Simulation summary

formula, space group, functional, remark, calculated E_g^dir [eV], experimental value
CsKSb2SSe3, "P1, #1", r²SCAN, -, 1.913, -
Ca-Au-Bi compound Ca2AuBi, "Fm-3m, #225", B3LYP, doubtful: the gap is so narrow that the bands may be crossed or inverted, 0.139, -
Ga2Al2PSb3, "Cm, #8", r²SCAN, -, 0.806, -
magnesium oxide (MgO), "P3m1, #156", QSGW, -, 7.656, "MgO (NaCl type, Fm-3m): band gap = 8.0 eV"